Computed values

crystal & case & method & remark & result \\
\hline
the gas-phase reaction Zn(OH)2 → Zn(OH) + OH & - & a collision-limit estimate on CCSD(T)//PBE0-D3(BJ) & not checked against measurements & log10 k∞ (s⁻¹), upper bound, 200 °C -28.9; log10 k∞ (s⁻¹), upper bound, 300 °C -20.9; log10 k∞ (s⁻¹), upper bound, 400 °C -15.2 \\
the gas-phase reaction ZnH(hmds) → ZnH + hmds & hmds: bis(trimethylsilyl)amido & a collision-limit estimate on r2SCAN-D4//PBE0-D3(BJ) & not checked against measurements & log10 k∞ (s⁻¹), upper bound, 200 °C -22.3; log10 k∞ (s⁻¹), upper bound, 300 °C -15.1; log10 k∞ (s⁻¹), upper bound, 400 °C -10.1 \\
gas-phase reaction WCl3 → WCl2 + Cl & - & a collision-limit estimate on ωB97M(2)//PBE0-D3(BJ) & not checked against measurements; a ground state's spin is unsure & log10 k∞ (s⁻¹), upper bound, 200 °C -30.4; log10 k∞ (s⁻¹), upper bound, 300 °C -22.1; log10 k∞ (s⁻¹), upper bound, 400 °C -16.3 \\
gas-phase reaction TaF5(OH2) → TaF5 + H2O & - & a collision-limit estimate on r2SCAN-D4//PBE0-D3(BJ) & not checked against measurements & log10 k∞ (s⁻¹), upper bound, 200 °C 7.1; log10 k∞ (s⁻¹), upper bound, 300 °C 8.7; log10 k∞ (s⁻¹), upper bound, 400 °C 9.8 \\
gas-phase reaction Sb(NCO)3 → Sb(NCO)2 + NCO & - & a collision-limit estimate on CCSD(T)//PBE0-D3(BJ) & not checked against measurements & log10 k∞ (s⁻¹), upper bound, 200 °C -18.1; log10 k∞ (s⁻¹), upper bound, 300 °C -11.8; log10 k∞ (s⁻¹), upper bound, 400 °C -7.3 \\
gas-phase reaction Te(NEt2)2 → Te(NEt2) + NEt2 & - & a collision-limit estimate on r2SCAN-D4//PBE0-D3(BJ) & not checked against measurements & log10 k∞ (s⁻¹), upper bound, 200 °C 4.9; log10 k∞ (s⁻¹), upper bound, 300 °C 7.6; log10 k∞ (s⁻¹), upper bound, 400 °C 9.4 \\
gas-phase reaction InH(NMe2)2 → InH(NMe2) + NMe2 & - & a collision-limit estimate on ωB97M(2)//PBE0-D3(BJ) & not checked against measurements & log10 k∞ (s⁻¹), upper bound, 200 °C -8.1; log10 k∞ (s⁻¹), upper bound, 300 °C -3.2; log10 k∞ (s⁻¹), upper bound, 400 °C 0.2 \\
gas-phase reaction InMe(NH2)2 → InMe(NH2) + NH2 & - & a collision-limit estimate on PBE0-D3(BJ) & not checked against measurements & log10 k∞ (s⁻¹), upper bound, 200 °C -14.1; log10 k∞ (s⁻¹), upper bound, 300 °C -8.4; log10 k∞ (s⁻¹), upper bound, 400 °C -4.4 \\
the gas-phase reaction Ti(OMe)3(OiPr) → Ti(OMe)3 + OiPr & - & a collision-limit estimate on ωB97M(2)//PBE0-D3(BJ) & not checked against measurements & log10 k∞ (s⁻¹), upper bound, 200 °C -23.4; log10 k∞ (s⁻¹), upper bound, 300 °C -15.6; log10 k∞ (s⁻¹), upper bound, 400 °C -10.1 \\
gas-phase reaction RuO → Ru + O & - & a collision-limit estimate on ωB97M-V//PBE0-D3(BJ) & not checked against measurements; spin-orbit coupling is treated only roughly & log10 k∞ (s⁻¹), upper bound, 200 °C -33.7; log10 k∞ (s⁻¹), upper bound, 300 °C -25.1; log10 k∞ (s⁻¹), upper bound, 400 °C -19.0 \\
the gas-phase reaction [Al(SiMe3)3]2 → 2 Al(SiMe3)3 & - & a collision-limit estimate on ωB97M(2)//PBE0-D3(BJ) & not checked against measurements; at the collision or kT/h limit & log10 k∞ (s⁻¹), upper bound, 300 °C 13.1 \\
gas-phase reaction ZnH(OH) → Zn(OH) + H & - & a collision-limit estimate on PBE0-D3(BJ) & not checked against measurements & log10 k∞ (s⁻¹), upper bound, 200 °C -19.3; log10 k∞ (s⁻¹), upper bound, 300 °C -13.1; log10 k∞ (s⁻¹), upper bound, 400 °C -8.7 \\
gas-phase reaction Si(NEt2)4 → Si(NEt2)3 + NEt2 & - & a collision-limit estimate on ωB97M-V//PBE0-D3(BJ) & not checked against measurements & log10 k∞ (s⁻¹), upper bound, 200 °C -24.0; log10 k∞ (s⁻¹), upper bound, 300 °C -16.1; log10 k∞ (s⁻¹), upper bound, 400 °C -10.5 \\
gas-phase reaction Mg(SiMe3)2 → Mg(SiMe3) + SiMe3 & - & a collision-limit estimate on ωB97M(2)//PBE0-D3(BJ) & not checked against measurements & log10 k∞ (s⁻¹), upper bound, 200 °C -5.9; log10 k∞ (s⁻¹), upper bound, 300 °C -1.6; log10 k∞ (s⁻¹), upper bound, 400 °C 1.5 \\
gas-phase reaction Cr(CO)5(N2) → Cr(CO)4(N2) + CO & - & a collision-limit estimate on ωB97M(2)//PBE0-D3(BJ) & not checked against measurements & log10 k∞ (s⁻¹), upper bound, 200 °C -0.7; log10 k∞ (s⁻¹), upper bound, 300 °C 2.7; log10 k∞ (s⁻¹), upper bound, 400 °C 5.1 \\
gas-phase reaction SeMeBr → SeMe + Br & - & a collision-limit estimate on CCSD(T)//PBE0-D3(BJ) & not checked against measurements & log10 k∞ (s⁻¹), upper bound, 200 °C -7.4; log10 k∞ (s⁻¹), upper bound, 300 °C -3.4; log10 k∞ (s⁻¹), upper bound, 400 °C -0.5 \\
gas-phase reaction Ta(NtBu)Et3 → Ta(NtBu)Et2 + Et & - & a collision-limit estimate on ωB97M-V//PBE0-D3(BJ) & not checked against measurements & log10 k∞ (s⁻¹), upper bound, 200 °C -15.0; log10 k∞ (s⁻¹), upper bound, 300 °C -9.0; log10 k∞ (s⁻¹), upper bound, 400 °C -4.7 \\
gas-phase reaction IrCp(vtms)(CO) → IrCp(CO) + SiMe3(vinyl) & vtms: vinyltrimethylsilane & a collision-limit estimate on ωB97M-V//PBE0-D3(BJ) & not checked against measurements; a ground state's spin is unsure & log10 k∞ (s⁻¹), upper bound, 200 °C -6.9; log10 k∞ (s⁻¹), upper bound, 300 °C -2.0; log10 k∞ (s⁻¹), upper bound, 400 °C 1.4 \\
gas-phase reaction TaCl4(O2CH) → TaCl4 + O2CH & - & a collision-limit estimate on r2SCAN-D4//PBE0-D3(BJ) & not checked against measurements & log10 k∞ (s⁻¹), upper bound, 200 °C -21.8; log10 k∞ (s⁻¹), upper bound, 300 °C -14.6; log10 k∞ (s⁻¹), upper bound, 400 °C -9.5 \\
gas-phase reaction Cu(hfac)(PMe3) → Cu(hfac) + PMe3 & hfac: hexafluoroacetylacetonato & a collision-limit estimate on ωB97M-V//PBE0-D3(BJ) & not checked against measurements & log10 k∞ (s⁻¹), upper bound, 200 °C -2.8; log10 k∞ (s⁻¹), upper bound, 300 °C 0.9; log10 k∞ (s⁻¹), upper bound, 400 °C 3.4 \\
the gas-phase reaction Si(hmds)(OMe)3 → Si(OMe)3 + hmds & hmds: bis(trimethylsilyl)amido & a collision-limit estimate on r2SCAN-D4//PBE0-D3(BJ) & not checked against measurements & log10 k∞ (s⁻¹), upper bound, 200 °C -29.7; log10 k∞ (s⁻¹), upper bound, 300 °C -20.7; log10 k∞ (s⁻¹), upper bound, 400 °C -14.4 \\
gas-phase reaction In(iPr)3 → In(iPr)2 + iPr & - & a collision-limit estimate on ωB97M(2)//PBE0-D3(BJ) & not checked against measurements & log10 k∞ (s⁻¹), upper bound, 200 °C -5.2; log10 k∞ (s⁻¹), upper bound, 300 °C -0.9; log10 k∞ (s⁻¹), upper bound, 400 °C 2.2 \\
gas-phase reaction As(SMe)3 → As(SMe)2 + SMe & - & a collision-limit estimate on PBE0-D3(BJ) & not checked against measurements & log10 k∞ (s⁻¹), upper bound, 200 °C -7.1; log10 k∞ (s⁻¹), upper bound, 300 °C -2.6; log10 k∞ (s⁻¹), upper bound, 400 °C 0.6 \\
gas-phase reaction [Rh(CO)4]2 → 2 Rh(CO)4 & - & a collision-limit estimate on r2SCAN-D4//PBE0-D3(BJ) & not checked against measurements; the dimer is a loose pair & log10 k∞ (s⁻¹), upper bound, 200 °C 2.1; log10 k∞ (s⁻¹), upper bound, 300 °C 5.3; log10 k∞ (s⁻¹), upper bound, 400 °C 7.5 \\
gas-phase reaction Hf(NMe2)3(SH) → Hf(NMe2)3 + SH & - & a collision-limit estimate on ωB97M(2)//PBE0-D3(BJ) & not checked against measurements & log10 k∞ (s⁻¹), upper bound, 200 °C -29.7; log10 k∞ (s⁻¹), upper bound, 300 °C -21.5; log10 k∞ (s⁻¹), upper bound, 400 °C -15.7 \\
gas-phase reaction Zn(CF3)Cl → Zn(CF3) + Cl & - & a collision-limit estimate on PBE0-D3(BJ) & not checked against measurements & log10 k∞ (s⁻¹), upper bound, 200 °C -30.5; log10 k∞ (s⁻¹), upper bound, 300 °C -22.2; log10 k∞ (s⁻¹), upper bound, 400 °C -16.3 \\
the gas-phase reaction MoO2Cl2(PMe3) → MoO2Cl2 + PMe3 & - & a collision-limit estimate on ωB97M(2)//PBE0-D3(BJ) & not checked against measurements & log10 k∞ (s⁻¹), upper bound, 200 °C 7.5; log10 k∞ (s⁻¹), upper bound, 300 °C 9.4; log10 k∞ (s⁻¹), upper bound, 400 °C 10.7 \\
gas-phase reaction Fe(C6H6)(C4H6) → Fe(C4H6) + C6H6 & C4H6: butadiene & a collision-limit estimate on ωB97M-V//PBE0-D3(BJ) & not checked against measurements; unsure, as CCSD(T) disagrees & log10 k∞ (s⁻¹), upper bound, 200 °C 2.0; log10 k∞ (s⁻¹), upper bound, 300 °C 5.2; log10 k∞ (s⁻¹), upper bound, 400 °C 7.4 \\
the gas-phase reaction [AlMe2Cl]2 → 2 AlMe2Cl & - & a collision-limit estimate on ωB97M-V//PBE0-D3(BJ) & not checked against measurements & log10 k∞ (s⁻¹), upper bound, 200 °C 5.2; log10 k∞ (s⁻¹), upper bound, 300 °C 7.5; log10 k∞ (s⁻¹), upper bound, 400 °C 9.2 \\
gas-phase reaction YEtCl2 → YCl2 + Et & - & a collision-limit estimate on PBE0-D3(BJ) & not checked against measurements & log10 k∞ (s⁻¹), upper bound, 200 °C -10.2; log10 k∞ (s⁻¹), upper bound, 300 °C -5.1; log10 k∞ (s⁻¹), upper bound, 400 °C -1.5 \\
gas-phase reaction [Zn(SMe)2]2 → 2 Zn(SMe)2 & - & a collision-limit estimate on CCSD(T)//PBE0-D3(BJ) & not checked against measurements & log10 k∞ (s⁻¹), upper bound, 200 °C 4.1; log10 k∞ (s⁻¹), upper bound, 300 °C 6.8; log10 k∞ (s⁻¹), upper bound, 400 °C 8.6 \\
gas-phase reaction MoO2(NEt2)2 → MoO2(NEt2) + NEt2 & - & a collision-limit estimate on PBE0-D3(BJ) & not checked against measurements & log10 k∞ (s⁻¹), upper bound, 200 °C -14.3; log10 k∞ (s⁻¹), upper bound, 300 °C -8.2; log10 k∞ (s⁻¹), upper bound, 400 °C -3.9 \\